* melt-quenched amorphous InGaZnO₄ (quench rate 3 K/ps), O atom (bonded to 2 In, 1 Ga and 1 Zn; 3.86 Å from the defect) (the lower in coupling of 2 such) at interstitial H (charge +1; as a hydroxyl; nearest metals Ga at 2.3 Å, Ga at 2.4 Å, In at 2.6 Å, Ga at 3.0 Å and Ga at 3.0 Å): HSE06 on r²SCAN geometries (remark: such values missed their lab check; a learned potential made the glass) nuclear quadrupole coupling constant C_Q of ¹⁷O -2.78 MHz